Formula	Symmetry	Case	Functional	Curie temperature by the fit to orders [K]
Cr$_2$SeS$_2$	C2/c, #15	transition: Curie	r2SCAN fit to orders, Monte Carlo	277